DFT results

| formula | case | theory | remark | mean size of the quadrupole coupling C_Q of ¹⁷O (mean over 8 quenched samples) [MHz] | mean size of the quadrupole coupling C_Q of ¹⁷O (lowest of 8 quenched samples) [MHz] | mean size of the quadrupole coupling C_Q of ¹⁷O (highest of 8 quenched samples) [MHz] | scatter (1σ) of the mean size of the quadrupole coupling C_Q of ¹⁷O (over 8 quenched samples) [MHz] | mean size of the quadrupole coupling C_Q of ⁶⁷Zn (mean over 8 quenched samples) [MHz] | mean size of the quadrupole coupling C_Q of ⁶⁷Zn (lowest of 8 quenched samples) [MHz] |
|---|---|---|---|---|---|---|---|---|---|
| a-InGaZnO₄ (low density, 5.53 g/cc) | defect-free | r2SCAN with semicore states | such values missed their lab check; a learned potential made the glass | 3.87 | 3.72 | 4.01 | 0.13 | 24.5 | 22.1 |